harmonic transition-state theory on r2SCAN+rVV10//rev-vdW-DF2 run on reaction Rh(acac)(cod)* → Rh(cyclo[CH2CH2CHCHCH2CHCHCH])(acac)* + H* on Rh(211) precovered with 7.3 CO per nm², 1.78 nm² cell, acac: acetylacetonate, cod: 1,5-cyclooctadiene (remark: the same calculation in rev-vdW-DF2 missed its lab check on clean surfaces' barriers; any barrier to entering the layer is left out; the slab's lower magnetic state isn't used; may be too fast, as any rise to the separated fragments isn't counted) finished: base-10 logarithm of the reaction probability per incident gas molecule at 300 °C, if not blocked by the layer = 0.0
harmonic transition-state theory on optB88-vdW//rev-vdW-DF2 run on Mo((CH3)3CN)2Cl2* → Mo((CH3)3CN)2Cl* + Cl* on Mo(110) with 14.3 Zn nm⁻² preadsorbed, 1.75 nm² cell (remark: the same calculation in rev-vdW-DF2 missed its lab check on clean surfaces' barriers; may be too fast, as any rise to the separated fragments isn't counted) finished: log10 γ at 300 °C, γ = reaction probability per gas-surface collision = 0.0
harmonic transition-state theory on r2SCAN+rVV10//rev-vdW-DF2 run on reaction Ru(CH2CHCHCH2)(PhEt)* → Ru(CH2CHCHCH2)* + PhEt* on Ru(0001) precovered with 7.5 O per nm², 1.59 nm² cell, PhEt: ethylbenzene (remark: the same calculation in rev-vdW-DF2 missed its lab check on clean surfaces' barriers; the saddle is mainly another motion than the bond's breaking; may be too fast, as any rise to the separated fragments isn't counted) finished: base-10 logarithm of the reaction probability per incident gas molecule at 300 °C, if not blocked by the layer = 0.0
harmonic transition-state theory on RPBE//rev-vdW-DF2 run on the reaction CH3CH(CH3)OH* → CH3CH(CH2)OH* + H* on Ir(111) precovered with 3.1 acac per nm², 1.61 nm² cell, acac: acetylacetonate (remark: the layer has a lower arrangement that the search missed; the layer rearranges into a higher form than its reference, and a lower one may exist; the search may have missed a lower arrangement of the layer; may be too fast, as any rise to the separated fragments isn't counted) finished: base-10 logarithm of the reaction probability per incident gas molecule at 300 °C, if not blocked by the layer = -30.3
harmonic transition-state theory on r2SCAN+rVV10//rev-vdW-DF2 run on the reaction Cu(hfac)(cod)* → Cu(cyclo[CCH2CH2CHCHCH2CH2CH])(hfac)* + H* on Al-terminated θ-CuAl2(001) precovered with 13.7 H per nm², 1.83 nm² cell, cod: 1,5-cyclooctadiene, hfac: hexafluoroacetylacetonate (remark: the same calculation in rev-vdW-DF2 missed its lab check on clean surfaces' barriers; the barrier may be too high, as the path starts above the reactants' lowest state; the surface itself rearranges; the layer rearranges into a higher form than its reference, and a lower one may exist; may include a further rebuilding of the surface; a lower path, on which other bonds change too, may exist; any barrier to entering the layer is left out; may be too fast, as any rise to the separated fragments isn't counted) finished: base-10 logarithm of the reaction probability per incident gas molecule at 300 °C, if not blocked by the layer = -3.2